r2SCAN+rVV10 gives (NO2)IrF6 (space group Cmmm) a calculated density of 4.70 g/cm^3, a formation energy ΔEcp relative to the most competing phases of -51 meV per atom and a crystal binding energy relative to isolated atoms of 3.61 eV/atom.
r²SCAN predicts that delafossite LaCuO2 (space group R-3m) has an enthalpy of formation of -2.50 eV/atom.